First-principles data

compound; case; functional; remark; lasting change in total energy on going from the undisturbed target and free incident particle to the relaxed target plus any departed particles at rest [eV]
fluorinated monoclinic HfO2(-111), with 18.3 F per nm²; one impact of a neutral 25 eV Xe atom, incident along the normal, on a line that passes 1.14 Å from F 1.0 Å above the top and 1.30 Å from Hf 0.5 Å below the top, slab at 0 K; PBEsol on r2SCAN geometries; "not checked against measurements; one trajectory, not a mean; too near zero to tell its sign"; 0.01
HCl-treated α-cristobalite SiO2(101), 4.9 single silanols and 4.9 added HCl per nm²; one impact of a neutral 25 eV Ar atom, impinging normally, impact parameters 1.69 Å (H, 0.7 Å above the top) and 1.79 Å (O, at the top), slab 0 K; RPBE on r2SCAN geometries; "not checked against measurements; a longer run might end differently; one trajectory, not a mean; too near zero to tell its sign"; 0.08